Computed values

PBE+D3 run on ordered Ba0.75Sr0.25 in P6_3/mmc finished: average volume per atom = 61.9 Å^3/atom
PET-OMAD-S (machine-learned potential) run on InGa3Al2P2As4 in P1, P1 order with 50% unlike pairs finished: average volume per atom = 22.7 Å^3/atom